[ωB97M-V//ωB97X-D3(BJ)] gaseous CH3NC(CH3)NH (remark: not checked against measurements): AIE (cation rearranges) = 6.31 eV
[rev-vdW-DF2//r2SCAN+rVV10] InP(110) surface without adsorbates, reaction Si (adatom) + In (top layer) → Si (top layer) + In (adatom) (an adatom's exchange into the top layer), in-plane supercell area 1.47 nm² (remark: not checked against measurements): ΔE‡ = 0.23 eV, reverse barrier = 1.64 eV
[r2SCAN+rVV10] otherwise H-covered 4H-SiC(000-1) with bilayer steps, reaction C2H5* → H* + C2H4(g) (β-hydride elimination; the group's β H atom goes to the Si atom that bore the alkyl) at two neighbouring atoms of a step's edge (Si-C2H5 and Si-H), 2.62 nm² cell (remark: not checked against measurements): energy of reaction to the separated products = 1.23 eV, pre-desorption reaction energy (to adsorbed products) = 1.08 eV, energy required to desorb the gaseous product = 0.15 eV
[transition-state theory on optB88-vdW//r2SCAN+rVV10] Mo (110), bare, reaction [C6H5N]H* + MoOF4 → [C6H5N]MoOF3* + HF at a full inhibitor layer of aniline (bound by aniline → C6H6N* + ½ H2; 2.6 per nm²), 1.54 nm² supercell, gas pressure 10 Pa (remark: not checked against measurements; each molecule is taken to wait as the bound ion; its electronic state is in doubt; the adsorbed precursor is ionized, so this holds only at about one per cell; with estimated vibrations): log10 of the net rate per site in s⁻¹ at 250 °C, for this reaction in the absence of competing ones = -6.7, log10 of the net rate per site in s⁻¹ at 400 °C, for this reaction in the absence of competing ones = -3.0, log10 of the net rate per site in s⁻¹ at 550 °C, for this reaction in the absence of competing ones = -2.3
[ωB97M-V//PBE0-D3(BJ)] gas-phase reaction AlHI2 → AlI2 + H (remark: not checked against measurements): BDE_298 = 337.9 kJ mol⁻¹, reaction Gibbs energy, Δ_rG, at T = 298 K and p = 1 bar = 303 kJ mol⁻¹, reaction Gibbs energy, Δ_rG, at T = 500 K and p = 1 bar = 280 kJ mol⁻¹, reaction Gibbs energy, Δ_rG, at T = 700 K and p = 1 bar = 256 kJ mol⁻¹
[DFT (LDA)] Y,F-codoped t-HfO2 (P42/nmc) with 6.25% Y on the cation sublattice and 3.12% F on the anion sublattice, stress-free, Hf30Y2O62F2 SQS supercell, one configuration (remark: not checked against measurements; the cell is held, and may deform if free): mean electronic dielectric constant = 5.09
[ωB97M-V//ωB97X-D3(BJ)] gas-phase dissociative ionization e⁻ + Ru(dmbd)(CO)2 → Ru(dmbd)(CO)⁺ + CO + 2 e⁻, dmbd: 2,3-dimethylbutadiene (remark: not checked against measurements; far from the other functionals): 0 K thermochemical threshold energy = 8.37 eV
[a mean-field microkinetic model on r2SCAN+rVV10//rev-vdW-DF2 (worse than guessing on published processes)] thermal atomic layer deposition of CoSi on Co/Si-terminated CoSi(100) using Co(Me-amd)2 followed by SiH2Cl2, doses: 10 Pa for 2 s then 100 Pa for 10 s, with 5 s purges, Me-amd: N,N'-dimethylacetamidinate (remark: this model missed its lab check; growth from the precursor alone may be false; the precursor already loosens a ligand as it lands; the model has no sink for the precursor's carbon, so any that stays limits growth; some by-products' volatility is assumed; the precursor may be bound too weakly, as this method favours another spin; the slab's lower magnetic state isn't used; unlimited, CVD-like growth from an endless supply of gas, off the film's composition, with solid C favoured): net areal density of Co atoms added per cycle at 200 °C = 11 atoms/nm², net areal density of Si atoms added per cycle at 200 °C = 23 atoms/nm², net areal density of Co atoms added per cycle at 300 °C = 310 atoms/nm², net areal density of Si atoms added per cycle at 300 °C = 620 atoms/nm², net areal density of Co atoms added per cycle at 400 °C = 5100 atoms/nm², net areal density of Si atoms added per cycle at 400 °C = 10000 atoms/nm²
[r2SCAN+rVV10 with PBEsol's Born charges and ε∞] LaLuO3 (perovskite), orthorhombic Pnma, pseudocubic axes a ≤ b ≤ c, single domain at 0 K, cell clamped at its zero-stress geometry: static k-value in the a direction = 32.4, static permittivity ε_b = 27.4, zero-frequency relative permittivity for E ∥ c = 27.4
[ωB97M-V//r2SCAN+rVV10 with a CCSD(T) cluster correction] α-cristobalite SiO2(101) with 4.9 F per nm², ligand transfer F* + Al(CH3)3 → CH3* + AlF(CH3)2, which hands CH3 to a top Si atom (originally bonded to 3 O and 1 F), 1.63 nm² cell (remark: not checked against measurements): adsorption energy of the reactant in the initial state, negative when bound = -0.46 eV, reaction energy at infinite separation of both reactants and products = -0.74 eV, reaction energy from the separated reactants to the adsorbed products, before desorption = -1.40 eV, E_des(product) = 0.66 eV
[harmonic transition-state theory on r2SCAN+rVV10//rev-vdW-DF2] on Ru(10-11), the step SiH2OC(CH3)(CHC(CH3)(O))(a) → acac(a) + SiH2(a), acac: acetylacetonate (remark: the same calculation in rev-vdW-DF2 missed its lab check on barriers; the barrier may be too low, as DFT didn't follow the whole path; a reactant or product has no intact minimum): base-10 logarithm of the per-site reverse rate constant in s⁻¹ at 300 °C and unit coverages = 5.3
[r2SCAN+rVV10//rev-vdW-DF2] the reaction cyclo[C(CH2CH3)(SiCl)CHCHCHCH]* → cyclo[C(CH2CH3)(Si)CHCHCHCH]* + Cl* on Ni/Si-terminated NiSi(111) (remark: the same calculation in rev-vdW-DF2 missed its lab check; the surface itself rearranges; the barrier may be too low, as DFT didn't follow the whole path): energy barrier for the surface reaction from the adsorbed initial state = 0.51 eV
[HSE06-D3(BJ)//r2SCAN+rVV10] bare m-ZrO2(-111) surface, ligand transfer O* + CCl4 → O-CCl3* + Cl*, which hands Cl to a top Zr atom (originally bonded to 6 O), 1.33 nm² slab cell (remark: not checked against measurements; the barrier may be largely the molecule's release from another site; the ligand ends on another atom; the saddle may be that of another motion): E_a from the adsorbed state = 1.76 eV, relative energy of the transition state, with the separated reactants as zero = 0.88 eV, reverse barrier = 4.26 eV, effective activation energy E_a,eff (largest uphill climb from any state to a later one) = 1.76 eV
[r2SCAN+rVV10] pseudomorphic Ir overlayer on single-layer WSe2: biaxial misfit strain relative to the film's own fcc (111) plane (tensile positive) = 21.7 %
[ωB97M(2) with measured sublimation enthalpies] the reaction W((CH3)3CN)2(N(CH3)2)2(g) → W(s) + 3/2 CH3C(CH2)CH3(g) + 2 CH3NCH2(g) + 2 HCN(g) + 3 H2(g) (remark: the same calculation in ωB97M-V missed its lab check): change in enthalpy on reaction, ΔH, at 298 K = 6.68 eV
[r2SCAN+rVV10] hydroxylated anatase TiO2(001), with 4.7 terminal OH per nm², reaction O-H* + ZnEt2 → O-ZnEt* + C2H6 (first ligand exchange), 1.28 nm² cell: d_Zn-O (new bond, final state) = 1.90 angstrom
[DFT (r2SCAN)] (110) surface of CsCl-type RuAl after random deposition of 8.0 O atoms per nm² and annealing, configurational average (2 samples), supercell area A = 101 Å² (remark: not checked against measurements): k∥-conserving fraction of electron reflection = 0.39, share of reflected electrons that change band = 0.45
[r2SCAN+rVV10] layered hexagonal (held flat) Al0.67Sc0.33N with La on 8.33% of the cation sites, clamped to the wurtzite phase's (0001) plane at -2% biaxial strain, one quasi-random Al28Sc16La4N48 cell: cell volume normalised by the number of cation sites = 21.82 Å^3, lattice constant ratio (c/a) = 1.451, half the trace of the in-plane stress tensor (tensile positive) = -28.7 GPa
[r2SCAN+rVV10] bare Ir(111) facet, reaction BH3 → BH2* + H* (dissociative adsorption), in-plane supercell area 1.02 nm² (remark: not checked against measurements; other bonds change too): energy of reaction, from isolated reactants to product = -3.33 eV
[hybrid DFT (HSE06)] P21/c monoclinic ZrO2 with 12.5% La and 6.25% Ge cation-site substitution and 3.12% compensating O-site vacancies, stress-free, Zr26La4Ge2O62 SQS supercell, one configuration (remark: not checked against measurements; the monoclinic phase is strongly distorted): mean electronic dielectric constant = 4.37
[HSE06 on r2SCAN geometries] amorphous In-Ga-Zn-O (In:Ga:Zn = 1:1:4), O atom (bonded to 4 Zn; 3.59 Å from the defect) at an O vacancy (charge 0; the missing O was bonded to 4 Zn; nearest metals Zn at 1.7 Å, Zn at 1.9 Å, Zn at 1.9 Å, Zn at 3.0 Å and In at 3.4 Å) (remark: such values missed their lab check; a learned potential made the glass; the sign means little, as η is near 1): ¹⁷O quadrupole coupling C_Q (eQV_zz/h) = -1.29 MHz
[DLPNO-CCSD(T)/CBS//B3LYP-D4 plus ωB97M-V/SMD solvation] Si(OH)2(OSiH3)(CH2CH2CH3) + H2O → Si(OH)3(CH2CH2CH3) + SiH3(OH) (in water), undissociated species, c = 1 mol/L, pure H2O as implicit solvent only (remark: checked against only a few measurements): Δ_rG(25 °C) = 8.6 kJ mol⁻¹
[r2SCAN on r2SCAN+rVV10 geometries] (0001)-oriented α-Al2O3 with its surface hydroxylated to 15.3 bridging OH per nm², surface O atom (bonded to 2 Al, and to Zn of the adsorbate; accepting an H bond from O; 0.1 Å below the adsorbate-free surface's top heavy atom) beside the adsorbed product of the step O-H* + ZnEt2 → O-ZnEt* + C2H6, surface coverage 0.73 nm⁻² (remark: the product may have lower forms): net Bader charge of the oxygen atom in the ground state = -1.50 e, Bader charge of O with the core hole (hole charge included) = -0.87 e
[LAK on r2SCAN geometries] InGaZnO4 in the amorphous phase, O atom (bonded to 1 In, 1 Ga and 1 Zn; 3.06 Å from the defect) at an O vacancy holding two H (charge 0; as two H on metals; the missing O was bonded to 3 In and 1 Zn; nearest metals In at 2.1 Å, In at 2.3 Å, Zn at 2.3 Å, In at 2.4 Å and Zn at 2.9 Å) (remark: such values missed their lab check; a learned potential made the glass; includes a lasting rearrangement of the glass): ¹⁷O quadrupole coupling C_Q (eQV_zz/h) = -3.53 MHz
[PBE0-D3(BJ)//ωB97X-D3(BJ)] gas-phase dissociative ionization e⁻ + AlH2(SMe) → AlH(SMe) + H⁺ + 2 e⁻ (remark: not checked against measurements): 0 K thermochemical threshold energy = 16.99 eV
[PBE0-D3(BJ)/SMD//B3LYP-D4] acid-assisted hydrolytic rupture of the Si–Br bond in Si(SiH3)3–Br (a cluster mimicking halogen-etched silicon) by the H3O⁺ ion in aqueous media, 3 additional explicit water molecules, 1 M etchant, associative mechanism (remark: this method missed its lab check; a structure keeps a stray imaginary mode; probably too high, as the hydronium must stay beside the bond): Gibbs free energy of the reactant complex relative to the separated reactants at 25 °C = 32.1 kJ mol⁻¹
[r2SCAN+rVV10] single Ta adatom on uncoated AlN(10-10), unreacted with the surface (remark: this method missed its lab check): adatom adsorption energy vs. free atom, sign chosen so that positive means bound = 4.64 eV
[scalar-relativistic r2SCAN] single gas-phase pair of neutral Fe and Sb atoms, spin treatment: unrestricted, state: lowest found: net number of unpaired spins at a separation of 1.3 Å = 3, net number of unpaired spins at a separation of 1.4 Å = 3, net number of unpaired spins at a separation of 1.5 Å = 1, net number of unpaired spins at a separation of 2 Å = 5, net number of unpaired spins at a separation of 2.2 Å = 5
[DFT (PBEsol)] GaN, diffusion of Ga-site La via Ga vacancies, path: the lowest for long-range travel within one plane, charge -3 (remark: not checked against measurements): migration barrier E_m = 2.61 eV
[DFT (r2SCAN)] zinc-blende BP (space group F-43m, #216): onsite force constant Φ_ii of the phosphorus atom along any direction = 23.3 eV/Å²
[r2SCAN-D4//ωB97X-D3(BJ)] the gas-phase dissociative ionization e⁻ + Sn(OH)(dmamp) → Sn(OH) + dmamp⁺ (rearranged) + 2 e⁻, dmamp: 1-dimethylamino-2-methyl-2-propoxo (remark: not checked against measurements): 0 K thermochemical threshold energy = 8.91 eV
[PBEsol on r2SCAN+rVV10 geometries] hafnium-alloyed rutile TiO2 containing 1 Hf in place of Ti per 8 formula units, (101)-oriented film fully strained on IrO2, P-1 symmetry, axes of the ideal rutile cell (remark: this method missed its lab check; for one orientation of the dopants): high-frequency dielectric constant along a = 7.12, clamped-ion permittivity along the b axis = 6.85, high-frequency dielectric constant along c = 8.13